Computed values

wurtzite GaN with Mg on 8.33% of the cation sites and Hf on 8.33% of the cation sites, (0001) film at -2% biaxial strain, one quasi-random Ga40Mg4Hf4N48 cell, uniform polarization reversal through the layered hexagonal structure | r2SCAN+rVV10 | anion switching displacement relative to the cations (mean) 1.324 Å | effective charge of an anion over its travel -2.92 e
GaN(10-10), with one OH on each top Ga and one H on each top N, C atom (in C3H9Si; bonded to 3 H and Si; one of 3 alike) of reacted SiMe3Cl (split into C3H10OSi (with OH from the slab, with no bond to the surface) and Cl (on Ga)), coverage 1.01 per nm² | r2SCAN ΔSCF on r2SCAN+rVV10 geometries (remark: not checked against measurements; other products may be lower) | C 1s binding energy minus that of C bonded to 3 H and one Si in Si(CH3)3Cl gas -1.37 eV | ΔBE_initial(C 1s) vs. C bonded to 3 H and Si in gas-phase SiMe3Cl -0.44 eV | core-hole screening contribution to the carbon 1s shift relative to C bonded to 3 H and Si in gaseous Me3SiCl -0.93 eV
first saddle point on the aqueous pathway for Si-Si bond cleavage in SiH2(SiH3)-SiH3 (Si cluster model) by H₂O, 6 further explicit waters, in pure water, direct path with no adduct; at this point: Si-O forms, Si-Si breaks and 2 H transfers | ωB97M-V/SMD//B3LYP-D4 | bond order (Wiberg) of the Si–Si linkage to the departing fragment 0.49 | net atomic charge of the silicon centre from intrinsic atomic orbitals 0.67 e | IAO atomic charge on the departing Si atom -0.06 e | Wiberg bond index of the forming Si–O bond 0.53
O vacancy close to the o-Hf0.5Zr0.5O2(100)/a-Al2O3 heterointerface, at a depth of 0.1 Å in amorphous Al2O3 from interface 2, with 2 Al, 1 Hf and 1 Zr nearest neighbors | HSE06 hybrid DFT (remark: one site in one model; the glass itself may hold the carrier; a broken-symmetry spin state; this method missed its lab check) | trap level E_t(-1/-2) referenced to E_V of orthorhombic Hf0.5Zr0.5O2 5.32 eV | (-1/-2) thermodynamic charge transition level referenced to the conduction-band minimum of orthorhombic Hf0.5Zr0.5O2, positive downward 0.25 eV | thermodynamic charge-state transition energy (-1/-2) measured from the valence band top of amorphous Al2O3 4.85 eV | conduction band minimum of amorphous Al2O3 minus the (-1/-2) charge transition level 0.59 eV
[Ge(OH)4](aq) + C6H6O3 ⇌ [Ge(C6H5O3)(OH)3(H2O)](aq), ligand, in any protonation state: maltolate | r2SCAN-D4/SMD//B3LYP-D4 with no outer waters (remark: not checked against measurements, and ωB97M-V/SMD's mean absolute error on binding constants is 9.3 log units) | logarithmic equilibrium constant log K at 25 °C 0.2
wet-etch reaction in which HF in water breaks the Si-Si bond of silicon modeled as a Si(OH)3-Si(SiH3)3 cluster, 3 additional explicit water molecules, 1 M etchant, associative mechanism | ωB97M-V/SMD//B3LYP-D4 (remark: this method missed its lab check) | gas-phase electronic component of the free-energy barrier at 25 °C 8.4 kJ/mol | continuum solvation correction ΔΔG_solv to the free-energy barrier at 25 °C -23.3 kJ/mol | ZPE part of the Gibbs barrier (25 °C) 12.8 kJ/mol | ΔH‡_thermal (25 °C, excl. ZPE) -2.4 kJ/mol | entropy term (-TΔS) of the free energy barrier at 25 °C 56.5 kJ/mol
zincblende zinc sulphide (No. 216), As interstitial migration, path: the lowest for long-range travel, charge -1 | r2SCAN meta-GGA (remark: a rival form or path lies close; not checked against measurements) | migration volume (positive if pressure raises the barrier) -3.3 Å^3 | rate of change of the diffusion barrier with equibiaxial tensile strain in the (001) plane, lowest value over orientations -76 meV/% | maximum ∂E_m/∂ε_biax over orientations, (001) plane, tensile strain positive 120 meV/% | smallest signed change in migration barrier per unit tensile strain over all orientations, uniaxial stress along [110] -39 meV/% | highest change in migration barrier per unit tensile strain over all orientations, uniaxial stress along [110] 89 meV/%
Zn4SeS3 (P-43m), interstitial Cl, an ordered alloy | r2SCAN meta-GGA (remark: the guest may have taken a host atom's site) | d_min(Cl–Zn), q = +1 2.37 Å